Calculated properties

[PBE] TiSiC2 (P63mc), strained +3.38% in shear between [1-100] and [0001]: conduction-band effective mass = 0.38 m_0
[PBE] Hf4ZrNbN6 (P3m1): DOS near EF (about ±0.4 eV) = 0.329 states/eV per atom
[vdW-DF-cx] Ni2PI (P-6m2): softest optical mode frequency at q = 0 (negative if unstable) = 35.54 cm⁻¹
[PBEsol] SiO2 (C2): unit-cell parameter a = 7.626 Å, lattice constant b = 11.99 Å, unit cell dimension c = 4.932 Å, density = 1.934 g/cc, average nearest-neighbor distance = 1.621 Å, conventional-cell β = 113.8 degrees; vs experiment: SiO2 (α tridymite, C2/c): density = 2270 kg/m³, or 2.27 g/cm³